Formula  Case  Method  Remark  a_iso(²⁷Al) [MHz]  Axial part b of the aluminum-27 hyperfine interaction (A∥ = A_iso + 2b) [MHz]
wurtzite AlN  vacancy–Si complex (V(Al)–Si(Al)), charge 0, spin 1, about C1 symmetry, nucleus: Al with 4 N at 1.87 to 1.90 Å, 1.87 Å from the atom with the most spin  DFT-HSE06  the isotropic part lacks core polarization  -14.2  0.51